KEuPdO3 (C2/m) by r2SCAN meta-GGA -> magnetic moment 1.00 μB per atom
Na5GaGe2 (P21/m), (001) surface, 8.1 Å thick layer by HISS -> computed smallest direct gap 0.722 eV
pseudobrookite Sc2TiO5, (001) surface, 5.0 Å thick layer by r2SCAN meta-GGA -> computed band gap 3.59 eV
PdSnSe2 (R-3m), (11-20) surface, 7.9 Å film by HSE06 hybrid DFT -> density of states within about 0.2 eV of the Fermi level 0.380 states/eV per atom
In4Sn5 (I4/mmm), V_Sn^0 center (next to 8 In and 4 Sn), In-rich case, periodic cell with 27 atoms by HSE06 hybrid DFT (remark: doubtful: it includes the strain energy of another functional's geometry) -> formation energy 0.37 eV
AgAl (R-3m), Sn_Al center (next to 3 Ag and 9 Al), substituted fraction x = 1/16 by GGA-PBEsol -> substitution energy 0.65 eV
Mg2Sc3Pd4 (P-3m1), (10-10) surface, 7.9 Å thick layer by GGA-PBEsol -> work function 3.62 eV
Y2Rh2In (C2/m), Sc_Y center, substituted fraction x = 1/12 by GGA-PBEsol (remark: doubtful: it relaxed to a cell whose proportions differ from the given one's by over 8%) -> density of states within about 0.4 eV of the Fermi level 0.644 states/eV per atom
HgZn5Te6 (R3), V_Zn^0 center (site 1 of 3), pure-element reservoirs, 24-atom supercell by HSE06 hybrid DFT (remark: doubtful: it includes the strain energy of another functional's geometry) -> formation energy 3.15 eV
WSnS2Te2 (Cm) by rev-vdW-DF2 -> density of states within about 0.4 eV of the Fermi level 0.424 states/eV per atom
MgY2Rh (P4/mmm), In_Mg center, substituted fraction x = 1/8 by r²SCAN+rVV10+SOC -> density of states within about 0.4 eV of the Fermi level 0.668 states/eV per atom
V2MoB6 (P6/mmm), Mn_V center, substituted fraction x = 1/6 by mBEEF -> density of states within about 0.4 eV of the Fermi level 0.375 states/eV per atom, spin polarisation near the Fermi level 2.46 %, net spin moment of the cell 2.826 μB, largest spin moment on one atom 3.085 μB
WVO4 (Pbcn), (010) surface, 16.6 Å film by WC (remark: not the ground state) -> work function 4.90 eV
RhPdAs (P4/nmm) by HISS -> computed band gap 0.00 eV
Ba3Zn4Si4 (C2/m), Al_Zn center (4-fold site), substituted fraction x = 1/12 by HSE06 hybrid DFT -> density of states within about 0.4 eV of the Fermi level 0.239 states/eV per atom
MgAgCl3 (P-31m) by DFT-LDA -> computed widest gap near the Fermi level 3.053 eV, computed gap between filled and empty levels 3.053 eV
PtNi4Cu4 (I4/mmm), (100) surface, 7.6 Å thick layer by MACE-MPA-0 (machine-learned potential) -> surface energy 1.97 J/m²
MgPtAs (F-43m), (110) surface, 12.8 Å thick layer by HSE06 hybrid DFT (remark: doubtful: it includes the strain energy of another functional's geometry) -> surface energy 0.90 J/m²
CaNi4Ga8 (C2/m), Zn substituting for Ni, 1 in 8 by BEEF-vdW (remark: doubtful: it includes the strain energy of another functional's geometry) -> substitution energy 0.98 eV
LiCeCu2P2 (P-3m1), (11-20) surface, 5.9 Å thick layer by PBEsol+SOC -> computed band gap 0.00 eV
Ba2Al (C2/m), (110) surface, 8.8 Å thick layer by GGA-PBEsol (remark: doubtful: a label or description may not fit the structure that was computed) -> work function 2.29 eV
RuNiAl (Cmcm), (001) surface, 9.4 Å thick layer by DFT-LDA (remark: doubtful: it includes the strain energy of another functional's geometry) -> surface energy 2.43 J/m²
Hf2CoAu (P21/m), (010) surface, 8.3 Å thick layer by HSE06 hybrid DFT -> density of states within about 0.2 eV of the Fermi level 0.545 states/eV per atom
TiNbGe (I4/mmm), (001) surface, 14.2 Å thick layer by GGA-PBEsol -> density of states within about 0.2 eV of the Fermi level 0.818 states/eV per atom